Computed values

[r2SCAN on HSE06 geometries] alpha-Al2O3, Hf_Al–V_Al complex, charge -1, spin 1/2, about C1 symmetry, nucleus: Al with 6 O at 1.85 to 1.94 Å, 1.89 Å from the atom with the most spin (remark: the isotropic part lacks core polarization): isotropic ²⁷Al hyperfine coupling a = -18.8 MHz, axial ²⁷Al hyperfine coupling b (A∥ = a + 2b) = 0.88 MHz
[r2SCAN on HSE06 geometries] aluminum nitride (AlN), Be_Al–Sc_Al complex, charge +1, spin 1, about C1 symmetry, nucleus: Al with 4 N at 1.85 to 1.94 Å, 3.81 Å from the atom with the most spin (remark: the isotropic part lacks core polarization): isotropic ²⁷Al hyperfine coupling a = -12.1 MHz, axial ²⁷Al hyperfine coupling b (A∥ = a + 2b) = 0.65 MHz